Computed values

Compound, System, Theory, Remark, Transition level above valence band of amorphous Al2O3 (+1/-1) [eV]
hydrogen interstitial close to the amorphous Al2O3/amorphous SiO2 interface, "4.7 Å into the amorphous SiO2 from interface 1, bonded to 1 O at charge +1, bonded to 1 Si at charge -1", r2SCAN meta-GGA, one site in one model; includes a wider rearrangement of the stack; not converged with the cell's size; the same calculation in HSE06 missed its lab check, 3.16